Computed values

| formula | space group | system | method | remark | defect formation energy [eV] |
|---|---|---|---|---|---|
| PdS$_2$ | - | neutral V$_\text{S}$ in a sheet, 24-atom cell, S-rich | DFT-PBEsol | - | 2.32 |
| ordered HfS$_{0.5}$Se$_{1.5}$ | P3m1, no. 156 | neutral S$_\text{Se}$ (site 3 of 3), 24-atom cell, from the pure elements | DFT (LDA) | doubtful: it includes the strain energy of another functional's geometry | -0.53 |
| MoSSe | P$\bar{6}$m2, no. 187 | neutral V$_\text{Mo}$ (next to 6 Se), 24-atom cell, from the pure elements | PBE+D3(BJ) | - | 5.11 |
| willemite-II Si$_3$N$_4$ | - | neutral V$_\text{N}$, 28-atom cell, N-rich | DFT-PBEsol | - | 5.46 |
| Ti$_3$IrSi$_4$ | Pmc2$_1$, no. 26 | neutral V$_\text{Ti}$ (site 3 of 3), 32-atom cell, from the pure elements | DFT-PBE | - | 2.03 |
| stannite-type Cu$_2$ZnSnS$_4$ | - | neutral V$_\text{Sn}$, 32-atom cell, from the pure elements | DFT (LDA) | - | 3.35 |
| ordered Al$_{0.75}$Ga$_{0.25}$N | Pm$\bar{3}$m, no. 221 | neutral V$_\text{Al}$, 32-atom cell, from the pure elements | DFT-PBEsol | - | 7.47 |
| cristobalite-like BPO$_4$ | - | neutral V$_\text{B}$, 30-atom cell, from the pure elements | SCAN | doubtful: it includes the strain energy of another functional's geometry | 11.83 |
| AgBiAsI | R3m, no. 160 | neutral Bi$_\text{I}$, 28-atom cell, from the pure elements | PET-OMAD-S+D3(BJ) (machine-learned potential) | - | 1.55 |
| MnFeCo3Ni3 | R-3m | neutral Fe-on-Co antisite, 32-atom cell, from the pure elements | DFT-PBEsol | - | 0.16 |
| ordered CdS$_{0.5}$Te$_{0.5}$ | R3m, no. 160 | neutral V$_\text{Cd}$ (next to 1 S and 3 Te), 28-atom cell, from the pure elements | PET-OMat-S (machine-learned potential) | - | 2.16 |
| TiIrO$_4$ | Cmmm, no. 65 | neutral V$_\text{Ir}$, 24-atom cell, from the pure elements | revPBE | doubtful: it includes the strain energy of another functional's geometry | 2.79 |
| SbP | - | neutral V$_\text{Sb}$ in a sheet, under +4.5% of biaxial strain in its plane, 32-atom cell, Sb-rich | DFT-PBE | - | 0.77 |
| V$_2$CoNiSi$_2$ | R3m, no. 160 | neutral v$_\text{Ni}$, 24-atom cell, from the pure elements | DFT-PBE | doubtful: it includes the strain energy of another functional's geometry | 0.86 |
| ordered Cd$_{0.5}$Hg$_{0.5}$Se | P3m1, no. 156 | neutral V$_\text{Se}$ (next to 3 Cd and 1 Hg), 36-atom cell, from the pure elements | DFT-PBE | - | 1.75 |
| As2Te3 | C2/m | neutral Te vacancy (site 1 of 3), 30-atom cell, Te-rich | optB88-vdW | doubtful: it includes the strain energy of another functional's geometry | 1.45 |
| Ti$_3$CN$_2$ | I4/mmm, no. 139 | neutral V$_\text{N}$, 30-atom cell, from the pure elements | SevenNet-l3i5 (machine-learned potential) | - | 2.81 |
| NiCu$_2$Al$_3$ | P2/m, no. 10 | neutral Cu$_\text{Ni}$, 24-atom cell, from the pure elements | DFT (r2SCAN) | doubtful: it includes the strain energy of another functional's geometry | 1.10 |
| YScInN$_3$ | Imm2, no. 44 | neutral H$_\text{i}$, 30-atom cell, from the pure elements | DFT-PBEsol | - | 1.21 |
| B$_3$Al$_3$P$_5$As | Pmm2, no. 25 | neutral As$_\text{i}$, 24-atom cell, from the pure elements | DFT (r2SCAN) | doubtful: it includes the strain energy of another functional's geometry | 3.70 |
| Ba$_2$SrTi$_3$O$_9$ | Pm, no. 6 | neutral V$_\text{Ba}$ (site 1 of 2), 30-atom cell, from the pure elements | DFT (r2SCAN) | - | 9.70 |
| NaAgSe | P4/nmm, no. 129 | neutral V$_\text{Na}$, 24-atom cell, from the pure elements | DFT-PBEsol | doubtful: it includes the strain energy of another functional's geometry | 2.02 |
| CGeSi14 | P-4m2 | neutral Si vacancy (site 3 of 4), 32-atom cell, from the pure elements | MACE-MPA-0 (machine-learned potential) | - | 2.24 |
| AgI | I$\bar{4}$m2, no. 119 | neutral Li$_\text{i}$, under +3% of biaxial strain in the (001) plane, 32-atom cell, Ag-rich | optB86b-vdW | doubtful: it includes the strain energy of another functional's geometry | -0.59 |
| Ti2W3CN4 | P3m1 | neutral W-on-Ti antisite (site 1 of 2), 40-atom cell, from the pure elements | MACE-MPA-0 (machine-learned potential) | - | 2.27 |
| ordered Ge$_{2.5}$Si$_{0.5}$C | P3m1, no. 156 | neutral V$_\text{Ge}$ (next to 3 Ge and 1 Si), 32-atom cell, from the pure elements | DFT-PBEsol | doubtful | -0.33 |
| ordered Mg$_{0.75}$Zn$_{0.25}$S | Cmmm, no. 65 | neutral V$_\text{S}$ (next to 4 Mg and 2 Zn), 32-atom cell, from the pure elements | MACE-MPA-0 (machine-learned potential) | - | 3.14 |
| C49 TiSi$_2$ | Cmcm, no. 63 | neutral Si$_\text{Ti}$, 30-atom cell, Si-rich | DFT (r2SCAN) | - | 3.31 |
| M'-YTaO$_4$ | - | neutral V$_\text{O}$ (3-fold site), 24-atom cell, from the pure elements | r²SCAN+rVV10 | - | 7.01 |
| Hf2Ti2C3N | R3m | neutral C-on-N antisite, 32-atom cell, from the pure elements | DFT-PBEsol | - | 2.10 |
| MgCuSn | F-43m | neutral B interstitial, 24-atom cell, from the pure elements | DFT-PBE | doubtful | 2.85 |
| Ti$_6$Ir$_7$Al$_{16}$ | Fm$\bar{3}$m, no. 225 | neutral Ti$_\text{Al}$ (13-fold site), 29-atom cell, from the pure elements | PET-OMat-S (machine-learned potential) | - | -0.13 |